Computed values

We ran TM on Sn_Ga (4-fold site) in intermetallic Ca2ZnGa3Al4 (space group P-4m2) (substitution level 1/12) (remark: doubtful: it includes the strain energy of another functional's geometry) and found that its substitution energy is 0.41 eV.
We ran DFT-r2SCAN on Mn substituting for Ir in Mg2IrAl3 (space group R-3m) (1 in 8) and found that its substitution energy is 1.61 eV.
We ran vdW-DF3-opt2 on Ti_In in L12 Ag3In (substitution level 1/8) (remark: doubtful: it includes the strain energy of another functional's geometry) and found that its substitution energy is 0.56 eV.
We ran DFT-PBEsol on P_O (5-fold site) in palmierite-type Sr3V2O8 (substitution level 1/32) and found that its substitution energy is 6.34 eV.
We ran mBEEF on Zr_Hf in yttrium hafnium germanide YHfGe (space group P4/nmm) (substitution level 1/8) (remark: doubtful: it includes the strain energy of another functional's geometry) and found that its substitution energy is -0.18 eV.
We ran N12 on Sb_Ta (site 2 of 2) in Ta2W3S8Se2 (space group P1) (substitution level 1/4) (remark: doubtful: it includes the strain energy of another functional's geometry) and found that its substitution energy is 4.91 eV.
We ran DFT-r2SCAN on Si_As (site 2 of 4) in indium gallium aluminum arsenide InGa2Al3As6 (space group R3) (substitution level 1/24) and found that its substitution energy is 2.24 eV.
We ran AM05 on Ge_Bi in intermetallic Na3Bi (space group P-3c1) (substitution level 1/6) (remark: doubtful: it includes the strain energy of another functional's geometry) and found that its substitution energy is 1.82 eV.
When Hg_Zn in Au2ZnAt4 (space group P-42m) (substitution level 1/4) is calculated with rev-vdW-DF2 (remark: doubtful: it includes the strain energy of another functional's geometry), the substitution energy is 0.65 eV.
When Sb substituting for Si in Ti3C2Si (space group P63/mmc) (1 in 8) is calculated with vdW-DF3-opt1 (remark: doubtful: it includes the strain energy of another functional's geometry), the substitution energy is 0.46 eV.
We ran r2SCAN+SOC on K_La (15-fold site) in intermetallic LaPtSn2 (space group P2_1/m) (substitution level 1/8) (remark: doubtful: it includes the strain energy of another functional's geometry) and found that its substitution energy is 2.20 eV.
We ran DFT-r2SCAN on Si_Ga (10-fold site) in intermetallic ScIr2Ga4 (space group R-3m) (substitution level 1/16) and found that its substitution energy is -0.32 eV.
When N substituting for O (site 2 of 4) in Cs2Li2TiO4 (space group P-1) (1 in 16) is calculated with r2SCAN+rVV10 (remark: doubtful: it includes the strain energy of another functional's geometry), the substitution energy is 5.38 eV.
We ran PET-OMat-S (machine-learned potential) on Zr_Gd (3-fold site) in Gd3CI3 (space group P2_1/m) (substitution level 1/12) and found that its substitution energy is 0.62 eV.
When Sc_Hf in hafnium titanium niobium silicide Hf2TiNbSi8 (space group C222) (substitution level 1/8) is calculated with DFT-PBEsol, the substitution energy is 0.39 eV.
When Ca_Li (9-fold site) in lithium phosphide LiP (space group P2_1/c) (substitution level 1/32) is calculated with PET-OMat-S+D3(BJ) (machine-learned potential), the substitution energy is -0.22 eV.
We ran PET-OMat-S (machine-learned potential) on Zn_Ag in iron silver sulfide Fe2AgS3 (space group Cmce) (substitution level 1/4) and found that its substitution energy is -0.70 eV.
We ran DFT (LDA) on Cu_Sn (7-fold site) in intermetallic Ru3Sn7 (space group Im-3m) (substitution level 1/28) (remark: doubtful: it includes the strain energy of another functional's geometry) and found that its substitution energy is 2.25 eV.
We ran DFT-PBEsol on K substituting for Sr in SrO2 (space group Cmcm) (1 in 12) and found that its substitution energy is 3.66 eV.
When Cd_W in cubic WO3 (substitution level 1/8) is calculated with DFT (LDA) (remark: doubtful: it includes the strain energy of another functional's geometry), the substitution energy is 12.68 eV.
When Ir_Ru in intermetallic MoRu4Al3 (space group I4/mmm) (substitution level 1/16) is calculated with DFT-HSE06, the substitution energy is -0.68 eV.
When Pt_Au (14-fold site) in calcium gold silicide CaAu6Si2 (space group P4/mmm) (substitution level 1/24) is calculated with PET-MAD-S 1.6 (machine-learned potential), the substitution energy is -0.25 eV.
We ran PET-OMat-S (machine-learned potential) on Zr substituting for Ti in TiVFeCo (space group F-43m) (1 in 8) and found that its substitution energy is 0.69 eV.
We ran DFT-r2SCAN on As_Sn (site 2 of 2) in calcium tin oxide Ca9Sn3O2 (space group P-3m1) (substitution level 1/6) and found that its substitution energy is 0.04 eV.